Computed values

| compound | symmetry | case | functional | remark | result |
|---|---|---|---|---|---|
| Al1 Cu6 Ti1 | Pmm2, No. 25 | - | EAM (force field) | doubtful: it relaxed to a cell whose proportions differ from the given one's by over 8% | average volume per atom 13 Å^3/atom |
| YCl (yttrium monochloride) | R-3m, No. 166 | free-standing 2D crystal, 3-layer-thick film | LDA (VWN) | - | computed VBM–CBM gap 0.0 eV |
| NbV3O8 | Pmm2 | - | vdW-DF-cx | doubtful: it includes the strain energy of another functional's geometry | formation energy per atom -2.5 eV atom⁻¹ |
| Cd2AsI | P3m1 | sheet, 1 layer | PBE+D3(BJ) | - | electron affinity χ 3.9 eV |
| Hf2SSe3 | Pm | - | rev-vdW-DF2 | - | average volume per atom 24 Å^3/atom |
| Hf2Cd | I4/mmm | (001) surface, 13.7 Å film | r2SCAN+rVV10 | - | density of electronic states g(E) within roughly 0.2 eV on either side of the Fermi level 1.101 states/eV per atom |
| La1 Mg4 Si3 | P4/mmm, No. 123 | Sb atom occupying a Si lattice site (8-fold site), 1/12 substitution | DFT-PBEsol | - | lattice parameter along the a axis 4.429 Å; c 8.743 Å; mean distance between the dopant and its 8 nearest neighbours 2.873 Å; relative change in mean atomic volume 2.064 % |
| Ge1 Sb2 Se4 | R3m, No. 160 | - | PET-OMAD-S (machine-learned potential) | doubtful: it includes the strain energy of another functional's geometry | formation energy per atom -0.2 eV atom⁻¹ |
| Ag2 Bi1 In1 Li4 | R3m, No. 160 | neutral Bi antisite on the Li site (site 4 of 4), 32-atom simulation cell | DFT-PBEsol | - | density of electronic states g(E) within roughly 0.4 eV on either side of the Fermi level 0.243 states/eV per atom |
| Cd1 Na1 | Pmmn, No. 59 | - | PET-OMAD-S (machine-learned potential) | - | average volume per atom 24 Å^3/atom |
| Al1 In1 O3 | R32, No. 155 | - | DFT-PBE | - | average volume per atom 11 Å^3/atom |
| ordered Si0.5Ge0.5 | C2/c, No. 15 | neutral Ge antisite on the Si site, 64-atom supercell, Si-rich conditions | DFT-r2SCAN | doubtful: it includes the strain energy of another functional's geometry | formation enthalpy 0.0 eV |
| Hf3 S1 Se5 | - | free-standing 2D crystal | DFT-r2SCAN | - | electron affinity χ 5.5 eV |
| Ga3PAs2 | Imm2 | - | DFT-PBEsol | - | average volume per atom 22 Å^3/atom |
| BaPtP | P213 | neutral P vacancy, 24-atom cell | PW91 | - | density of electronic states g(E) within roughly 0.4 eV on either side of the Fermi level 0.406 states/eV per atom |
| PtS2 (platinum disulfide) | P-3m1, No. 164 | free-standing 2D crystal, number of layers: 1 | HSEsol | - | computed smallest valence-to-conduction band gap at the same k-point 2.825 eV |